Computed values

formula & symmetry & method & remark & formation enthalpy [eV per atom] \\
\hline
tetragonal aluminum orthotantalate & I4$_1$md & HSE06 & - & -3.0 \\
trigonal AlGa$_2$Cu$_2$ & P-3m1 & HSE06 & doubtful: it includes the strain energy of another functional's geometry & -0.1 \\
tetragonal Al$_5$GaAg & P4/mmm & LDA & doubtful: it includes the strain energy of another functional's geometry & 0.0 \\
tetragonal Cd$_2$NiRh & P4/mmm & MACE-MPA-0 (machine-learned potential) & doubtful: it relaxed to a cell whose proportions differ from the given one's by over 8% & 0.0 \\
monoclinic SnZrMg$_4$O$_8$ & P2/m & r²SCAN & - & -2.8 \\
tetragonal AlMnV & I4mm & MACE-MPA-0 (machine-learned potential) & - & -0.3 \\
BaBi2Te4 & R-3m & LDA & - & -0.6 \\
Nb2WMo3 & Cmm2 & HSE06 & doubtful: it includes the strain energy of another functional's geometry & 0.0 \\
tetragonal OsLiCsO$_4$ & I-4 & r²SCAN & - & -1.5 \\
triclinic SrBaGeTe$_5$ & P1 & optB88-vdW & doubtful: it includes the strain energy of another functional's geometry & -0.8 \\
monoclinic Al$_4$GaBAs$_6$ & Cm & HSE06 & - & -0.4 \\
monoclinic Ta$_2$AlLuO$_8$ & P2/m & GGA-PBEsol & - & -3.0 \\
In5AlN3P3 & P3m1 & LAK & doubtful: it includes the strain energy of another functional's geometry & -0.3 \\
trigonal AlAsSiS & P3m1 & r²SCAN+D3(BJ) & - & -0.6 \\
Bi4S5Te & C2/m & TM & - & -0.3 \\
tetragonal WMoS$_6$ & P4/n & r²SCAN & doubtful: it relaxed to a cell whose proportions differ from the given one's by over 8% & -0.5 \\
tetragonal AgZnZr & P4/nmm & GGA-PBEsol & - & -0.1 \\
tetragonal copper zinc silicon selenide & I-42m & PET-MAD-S 1.6 (machine-learned potential) & - & -0.5 \\
Sc2Te3 & P-3m1 & rev-vdW-DF2 & - & -1.2 \\
monoclinic vanadium(V) sulfide & C2/c & GGA-PBEsol & - & -0.6 \\
Ti2Sn & P-62m & GGA-PBEsol & - & -0.2 \\
orthorhombic Zn$_2$BaO$_3$ & Immm & r²SCAN+D3(BJ) & doubtful: it includes the strain energy of another functional's geometry & -2.1 \\
rhombohedral magnesium hexafluorostannate & R-3 & HSE06 & - & -2.6 \\
rhombohedral AuRb$_3$C$_4$N$_4$ & R3c & r²SCAN+D3(BJ)-ATM & doubtful: it includes the strain energy of another functional's geometry & -0.3 \\